First-principles data

HSE gives Zn3BeS4 in R3m (remark: doubtful: it includes the strain energy of another functional's geometry) an energy relative to the P-43m structure of 20.47 meV/atom.